Calculated properties

Crystal  Space group  Functional  Result
Cd₃BN₃  P4/mmm, #123  GGA-PBEsol  density 7.024 g/cm³; mean distance to the nearest neighbour 1.889 Å; lattice constant a 3.298 Å; lattice constant c 8.480 Å; mean distance from the Cd site to its first shell of neighbours 2.433 Å
Co4OsN4  P-43m  GGA-PBEsol  density 9.021 g/cm³; mean distance to the nearest neighbour 1.916 Å; lattice constant a 4.460 Å; mean distance from the Co site to its first shell of neighbours 2.003 Å